Crystal  Space group  Case  Functional  Nearest-neighbor F–Si distance [Å]  F–Si distance (2nd to 3rd nearest Si atoms) [Å]  Interatomic distance r(F–Si) to the 4th closest Si atom [Å]
4H-SiC  P63mc  F on C's site, 4H polytype, hexagonal (h) C site, charge +3  DFT-r2SCAN  1.89  2.28  2.37